First-principles data

When GaAlTa$_{2}$Nb$_{2}$ (#187) (SL with (m, n) = (1, 1)) is calculated with PBEsol+DMFT, the largest persistent d-electron local moment in the paramagnet is 0.122 μ_B, the maximum equal-time d-shell moment is 1.747 μ_B and the QP mass enhancement is 1.054.
When CoFe$_{3}$Mo (#8) is calculated with PBEsol+DMFT, the largest persistent d-electron local moment in the paramagnet is 1.678 μ_B and the maximum equal-time d-shell moment is 2.279 μ_B.